With DFT (r2SCAN), we obtain for orthorhombic SnSO4 (stannous sulfate) [Pnma, No. 62] a clamped-ion dielectric permittivity ε(∞) of 3.18, a lowest optical phonon frequency at Γ of 23 cm-1 and a highest zone-centre vibrational frequency including the LO shift of 1249 cm-1.